Computed values

compound & space group & system & theory & remark & result \\
\hline
Si(110) bearing one H per top Si atom, following adsorption of 4.8 H per nm² & - & surface area of 1.25 nm² per cell & HSE06//r²SCAN+rVV10 & a rebuilt layer, which a real surface needn't reach; r2SCAN+rVV10 missed its lab check on level shifts & vacuum potential energy step change from the unmodified surface, relative to the deep-slab potential 0.06 eV \\
atomic F adsorbed on α-cristobalite SiO2(101) with 4.9 Si-CH3 per nm² & - & coverage 0.61 per nm², reacted: on 1 Si, CH3 came loose from the slab, and in the surface 1 Si-C bond opened & HSE06-D3//r²SCAN+rVV10 & not checked against measurements; other products may be lower & reaction energy for chemisorption from the gas, with reaction at the surface (negative = exothermic) -2.90 eV \\
amorphous Ga2O3 & - & O atom (bonded to 3 Ga; 3.33 Å from the defect) at interstitial H (charge -1; as a hydroxyl; nearest metals Ga at 2.4 Å, Ga at 2.7 Å, Ga at 3.6 Å, Ga at 3.7 Å and Ga at 3.7 Å) & r²SCAN & such values missed their lab check; a learned potential made the glass; metals trap two of the electrons, and in HSE06 such forms are almost never as stable as charge +1; the sign means little, as η is near 1 & nuclear quadrupole coupling constant C_Q of ¹⁷O 4.53 MHz; η (EFG) 0.92 \\
wurtzite OZn & - & Mg–H complex (Mg_Zn–Hᵢ), charge state +1, Cs symmetry & HSE06 at r²SCAN's lattice & - & H–O bond length at the defect 0.959 Å; H···O distance from the defect H atom to the nearest acceptor it points toward 2.603 Å; average Mg–O bond length over 4 bonds to the defect Mg 1.960 Å \\
SiHCl₃* on Si-terminated t-MoSi₂(112) & - & - & optB88-vdW//rev-vdW-DF2 & the same calculation in rev-vdW-DF2 missed its lab check on binding energies & Gibbs free energy change on adsorption (harmonic) at 200 °C and 10 Pa 0.69 eV; Gibbs free energy change on adsorption (harmonic) at 300 °C and 10 Pa 0.92 eV; Gibbs free energy change on adsorption (harmonic) at 400 °C and 10 Pa 1.15 eV \\
wurtzite GaN co-doped with Zn (16.7% of cation sites) and Hf (16.7% of cation sites) & - & (0001) monodomain film, in-plane biaxial strain 0%, a single quasi-random Ga₃₂Zn₈Hf₈N₄₈ configuration & r²SCAN & not checked against measurements & stiffness matrix element C11 296 GPa; stiffness matrix element C12 133 GPa; stiffness matrix element C13 112 GPa; stiffness matrix element C33 274 GPa; stiffness matrix element C44 78 GPa \\
[Zn(C₂H₆O₇P₂)(H₂O)₄] = [Zn(C₂H₅O₇P₂)(H₂O)₄]⁻ + H⁺ in aqueous solution & - & ligand, in any protonation state: 1-hydroxyethane-1,1-diphosphonate & ωB97M-V/SMD//B3LYP-D4 with no outer waters and a literature proton hydration energy & this method missed its lab check; the method's mean absolute error on like measurements is 4.1 log units & acid dissociation constant (pKa) at 25 °C 2.7; standard molar Gibbs energy of reaction at 25 °C 15.4 kJ mol⁻¹ \\
InGaZnO₄ with an amorphous structure & - & Ga atom (neighbours O at 1.82, 1.90, 1.93 and 2.16 Å; H at 1.79 Å; nearest metal Zn at 2.99 Å; 1.79 Å from the defect) at an O vacancy holding one H (charge +1; as H on metal; the missing O was bonded to 1 In, 2 Ga and 1 Zn; nearest metals Ga at 1.9 Å, Zn at 2.1 Å, In at 2.3 Å, Ga at 2.5 Å and Ga at 2.9 Å) & r²SCAN & such values missed their lab check; a learned potential made the glass & ⁷¹Ga quadrupole coupling constant (C_Q) 20.3 MHz; η (EFG) 0.70 \\
RuF on CsCl-type RuSi(110) terminated by both Ru and Si & - & - & r²SCAN+rVV10//rev-vdW-DF2 & the same calculation in rev-vdW-DF2 missed its lab check & formation energy w.r.t. Ru(s) + HF(g) + H₂(g) 0.77 eV \\
amorphous Si3N4 with 4.3 NH2 and 4.3 NH per nm² & - & reaction N-H* + Ru(EtCp)(dmpd) → N-Ru(EtCp)* + Hdmpd (Ru(EtCp)(dmpd) = (2,4-dimethylpentadienyl)(ethylcyclopentadienyl)ruthenium) at a full inhibitor layer of acetylacetone (enol) (bound by Hacac + NH2* → C5H7O2* + NH3; 3.4 per nm²), less one molecule per cell,, 1.16 nm² cell & HSE06-D3(BJ)//r²SCAN+rVV10 & not checked against measurements; a higher saddle may lie on the way; crowded by its periodic images; from a constrained structure, not a true saddle; its edge-sharing tetrahedra may be unusually reactive; one patch of a glass that a learned potential made; the constraint may raise the top; the slab has a lower form & activation energy Ea referenced to the adsorbed state 3.22 eV \\
ZrSi2 & Cmcm & off-center Ni on Zr's site & r²SCAN & - & Ω_rel (supercell size: 216 sites) -4.2 Å³; minimum interatomic distance between the defect atom and Si 2.17 Å; off-centre displacement of the Ni defect atom from its site 0.90 Å; Bader charge of the Ni defect atom -0.52 e \\
Mo atom dissolved interstitially in amorphous Ti₃₈B₂₅N₃₇ & - & optimized from starting points in the largest free-volume pockets, avg. over sites & RPBE on r²SCAN geometries & the same calculation in r2SCAN missed its lab check; a learned potential made the glass; the glass settled further at some sites; single hops understate the barrier to diffusion & minimum single-hop barrier 2.15 eV; saddle-point solution energy of the lowest-barrier hop vs. bulk Mo 2.61 eV \\
free-standing ZrO₂ slab (parent phase: monoclinic P21/c, orientation: (010), cation layers: 6) & - & bare 2×1 slab & r²SCAN+rVV10 & not checked against measurements & magnitude of the in-plane relative cation–anion displacement in the middle of the slab 0.046 Å; magnitude of the out-of-plane cation off-centering relative to the anions at the slab center 0.000 Å \\
gaseous GaH2F & - & name: fluorodihydridogallium & B2GP-PLYP-D3(BJ)//ωB97X-D3(BJ) & - & vertical ionisation energy (VIE) 11.76 eV \\
Si at the coincidence interface of Rh(111) with bcc Ta(110) & - & one solute atom per 0.75 nm², matched at 6:5 surface cells, rotated by 19.5°, Ta strained by -0.4% and -2.4% & r²SCAN & this method missed its lab check; an idealized interface, with no sites tried inside the Ta; the host has moments that may be an artifact; the conductor would break within itself first & Rice-Wang embrittlement energy per solute atom, signed negative for embrittlers and positive for cohesion enhancers, solute ending up on the Rh fracture surface -0.45 eV; areal change in interface separation energy caused by the solute, solute left on the Rh surface -0.10 J/m^2 \\
gas-phase NCO⁺ formation via e⁻ + WCl₅(NCO) → WCl₅ + NCO⁺ + 2e⁻ & - & - & PBE0-D3(BJ)//ωB97X-D3(BJ) & not checked against measurements & minimum energy thermochemically required for the reaction at 0 K 14.42 eV \\
gas-phase dissociative ionization e⁻ + AlCl(NEt2) → AlCl + NEt2⁺ (rearranged) + 2 e⁻ & - & - & r²SCAN-D4//ωB97X-D3(BJ) & not checked against measurements & minimum energy thermochemically required for the reaction at 0 K 7.24 eV \\
Cd3In & Pm-3m & - & r²SCAN & not checked against measurements; the lattice has imaginary phonons at 295 K in one or more functionals & ballistic conductance per unit area across the (001) plane 0.883 ×10¹⁵ S/m²; ballistic conductance per unit area across the (110) plane 0.876 ×10¹⁵ S/m²; ballistic conductance per unit area across the (111) plane 0.863 ×10¹⁵ S/m²; mean ballistic G/A, averaged over all planes 0.873 ×10¹⁵ S/m² \\
gas-phase ion-pair formation e⁻ + SiCpCl2 → SiCpCl⁺ + Cl⁻ + e⁻ & - & - & r²SCAN-D4//ωB97X-D3(BJ) & not checked against measurements & minimum energy thermochemically required for the reaction at 0 K 7.05 eV \\
gas-phase dissociative electron attachment e⁻ + ZnEt(OSiH3) → Zn(OSiH3) + C2H5⁻ & - & - & r²SCAN-D4//ωB97X-D3(BJ) & not checked against measurements & minimum energy thermochemically required for the reaction at 0 K 3.24 eV \\
the reaction Ru(cymene)(tmm)* → Ru(cyclo[C(C(CH3)2)CHCHC(CH3)CHCH])(tmm)* + H* on Ru(0001) precovered with 5.0 H per nm² & - & 1.59 nm² cell, cymene: p-cymene, tmm: trimethylenemethane & r²SCAN+rVV10//rev-vdW-DF2 & the same calculation in rev-vdW-DF2 missed its lab check on clean surfaces' barriers; the search may have missed a lower arrangement of the layer; any barrier to entering the layer is left out & apparent activation energy relative to the gas-phase reactant -1.95 eV \\
dissociative attachment process e + MoCl₄I → I⁻ + MoCl₄ in the gas phase & - & - & ωB97M-V//ωB97X-D3(BJ) & not checked against measurements & minimum energy thermochemically required for the reaction at 0 K -2.58 eV \\
in-layer Hf interstitial defect in free-standing ML 1T-HfSe₂ & - & - & HSE06 & depends on the cell's size; the same atoms are lower as another defect; not checked against measurements & binding energy of the free neutral atom to the sheet (positive if bound) 3.83 eV \\
amorphous oxide with a metal composition of In:Ga:Zn = 3:2:1 & - & Zn atom (bonded to 4 O; 3.41 Å from the defect) at interstitial H (charge -1; as H on metal; nearest metals In at 1.7 Å, Zn at 2.8 Å, In at 3.1 Å, Ga at 3.2 Å and Ga at 3.2 Å) & r²SCAN & such values missed their lab check; a learned potential made the glass; usually not the lowest form at this charge & ⁶⁷Zn NMR quadrupolar coupling parameter C_Q 22.4 MHz; η (EFG) 0.55 \\